formula & space group & case & theory & remark & result \\
\hline
RhAl & P42/mmc & - & LDA & - & DOS near EF (about ±0.2 eV) 0.645 states/eV per atom \\
NbV2C2 & C2/c, no. 15 & - & rev-vdW-DF2 & - & DOS near EF (about ±0.2 eV) 0.554 states/eV per atom \\
YZrAl & P4/nmm & - & HSE & - & DOS near EF (about ±0.2 eV) 0.728 states/eV per atom \\
SnPd5Si & P4/mmm, no. 123 & - & HSE & - & DOS near EF (about ±0.2 eV) 0.124 states/eV per atom \\
Zn2Cu4Y & I4/mmm, no. 139 & +0.75% biaxial strain parallel to (001) & MS0 & - & DOS near EF (about ±0.2 eV) 0.452 states/eV per atom \\
CuPt2Mo4Nb & P-4m2, no. 115 & - & SOGGA11 & - & DOS near EF (about ±0.2 eV) 0.811 states/eV per atom \\
La2GaNiO6 & R-3 & - & GGA-PBEsol & - & DOS near EF (about ±0.2 eV) 0.202 states/eV per atom; spin polarization around the Fermi energy 91.18 %; largest local spin magnetic moment μ_spin 0.764 μB \\
Bi2In4Ba & C2/m, no. 12 & - & HSE & - & DOS near EF (about ±0.2 eV) 0.415 states/eV per atom \\
ScLaS2 & R-3m, no. 166 & at the lattice parameters of LaYS2 & r²SCAN & - & DOS near EF (about ±0.2 eV) 0.595 states/eV per atom; mean Fermi velocity ⟨vF⟩ 5.211 10⁵ m/s; polarization-averaged intraband plasma energy 4.954 eV; ωp (basal plane) 4.715 eV; intraband plasma frequency ωp (E ∥ c) 5.402 eV; direction-averaged ρλ 13.34 10⁻¹⁶ Ω m² \\
InAu5 & P-6m2, no. 187 & - & HSE & - & DOS near EF (about ±0.2 eV) 0.245 states/eV per atom \\
BaCuZnAl & R3m & - & HSE & - & DOS near EF (about ±0.2 eV) 0.398 states/eV per atom; mean Fermi velocity ⟨vF⟩ 5.437 10⁵ m/s \\
CuCo3NbTa & R3m, no. 160 & ε_biax = +3% in the (0001) plane, all other strains zero & r²SCAN & - & DOS near EF (about ±0.2 eV) 1.052 states/eV per atom; E_strain 36.95 meV per atom; average in-plane stress (σxx + σyy)/2 (tensile > 0) 14.52 GPa \\
zinc-blende MnN & F-43m & - & HISS & - & DOS near EF (about ±0.2 eV) 0.165 states/eV per atom; mean Fermi velocity ⟨vF⟩ 1.839 10⁵ m/s \\
Ga2Rh3Ba & P6/mmm, no. 191 & - & r²SCAN & - & DOS near EF (about ±0.2 eV) 0.400 states/eV per atom; polarization-averaged intraband plasma energy 5.241 eV; ωp (basal plane) 3.569 eV; intraband plasma frequency ωp (E ∥ c) 7.545 eV; direction-averaged ρλ 13.10 10⁻¹⁶ Ω m²; basal-plane ρλ 23.23 10⁻¹⁶ Ω m² \\
Sc4PtIr3 & I4/mmm & - & HSE & - & DOS near EF (about ±0.2 eV) 0.275 states/eV per atom \\
PtIrGe4 & P4/mmm, no. 123 & - & BLYP & - & DOS near EF (about ±0.2 eV) 0.258 states/eV per atom \\
Ti3Y & Cmcm, no. 63 & - & r²SCAN & - & DOS near EF (about ±0.2 eV) 0.938 states/eV per atom \\
hafnium monosulfide (HfS) & P63/mmc, no. 194 & at the lattice parameters of TiS & r²SCAN & - & DOS near EF (about ±0.2 eV) 0.388 states/eV per atom; mean Fermi velocity ⟨vF⟩ 4.827 10⁵ m/s \\
EuB2 & I4/mmm, no. 139 & - & HSE12s & not the ground state & DOS near EF (about ±0.2 eV) 0.254 states/eV per atom; spin polarization around the Fermi energy -29.03 %; largest local spin magnetic moment μ_spin 6.138 μB \\
CuCo3W2 & R-3m, no. 166 & - & LDA (VWN) & - & DOS near EF (about ±0.2 eV) 1.426 states/eV per atom; largest local spin magnetic moment μ_spin 0.000 μB \\
ZrSnSe3Te & P3m1 & - & HSE & - & DOS near EF (about ±0.2 eV) 0.110 states/eV per atom \\
BeZnGe2Bi4 & I-4, no. 82 & - & r²SCAN & - & DOS near EF (about ±0.2 eV) 0.063 states/eV per atom \\
Ba3Si5 & P-62m & - & r²SCAN & - & DOS near EF (about ±0.2 eV) 0.329 states/eV per atom \\
Pd2Hf & P6/mmm, no. 191 & - & r²SCAN & - & DOS near EF (about ±0.2 eV) 0.743 states/eV per atom; mean Fermi velocity ⟨vF⟩ 5.511 10⁵ m/s \\